{"formula": "2H-moly disulfide", "sg": "P63/mmc", "case": "P dopant on a S site complexed with a Cl dopant on a S site, 2H polytype, at the measured lattice, charge 0, atom: Mo with 4 S at 2.39 to 2.40 Å, 1 P at 2.43 Å and 1 Cl at 2.46 Å, 2.4 Å from the defect", "xc": "PBEsol ΔSCF on r²SCAN geometries", "remark": "such values missed their lab check, which had only other elements", "core-level Mo 3d binding-energy shift (relative to the perfect crystal) [eV]": -0.08}